Calculated properties

When CHfSeZr (R3m) ((0001)-plane biaxial strain: -1.2%) is calculated with WC, the strain energy is 4.779 meV per atom and the half-trace of the in-plane stress tensor (compression negative) is -3.939 GPa. When a sheet of lead iodide is calculated with DFT (r2SCAN), the theoretical bandgap energy is 2.92 eV.